Computed values

| Compound | Space group | System | Method | Remark | Result |
|---|---|---|---|---|---|
| gaseous NOI | - | name: iodooxonitrogen | CCSD(T)//ωB97X-D3(BJ) | not checked against measurements; not a one-electron transition, so may not be a spectrum's first strong band | anion vertical detachment energy (the anion is in loosely held pieces) 2.97 eV |
| Si at the coincidence interface of Ir(111) with Si-terminated 3C-SiC(111) | - | one solute atom per 0.77 nm², matched at 4:3 surface cells, rotated by 30°, SiC strained by 1.9% and 1.9% | RPBE | the same calculation in r2SCAN missed its lab check; an idealized interface, with no sites tried inside the SiC; the conductor would break within itself first | Rice-Wang change in the work of separation per solute atom (negative if embrittling) (solute on the Ir fracture surface) -0.29 eV |
| amorphous SiO2 with a surface OH density of 4.1 nm⁻² | - | band of the umbrella of CH3 bonded to Si (3 modes per cell) at the reacting site after the step O-H* + SiMe3(OEt) → O-SiMe3* + EtOH, 1.5 nm² cell | PBEsol | such values missed their lab check in r2SCAN+rVV10; one small patch, and a learned potential made the glass; the product may have lower forms | harmonic wavenumber (intensity-weighted mean) 1216 cm-1 |
| HfZrO4 | No. 7 | Fe_i migration, an ordered alloy, path: the lowest for long-range travel along one line, charge 0 | PBEsol | a rival form or path lies close; not checked against measurements | migration volume (positive if pressure raises the barrier) 2.4 Å³ |